Calculations on an indium atom occupying a copper lattice site (In_Cu) in auricupride (AuCu3) (substituted fraction x = 1/24) with DFT (LDA) yield a DOS within ~0.4 eV of EF of 0.279 states/eV per atom.
With DFT (PBEsol), we obtain for O substituting for N (next to 6 Hf) in Hf2ZrTiN4 [P3m1] (1 in 16) a DOS within ~0.4 eV of EF of 0.294 states/eV per atom.